Simulation summary

H4LaN12P6 [Aem2]
functional: r2SCAN
energy above the ground-state hull: 48 meV atom⁻¹
cohesion energy: 4.59 eV per atom
ρ: 3.34 g/cm³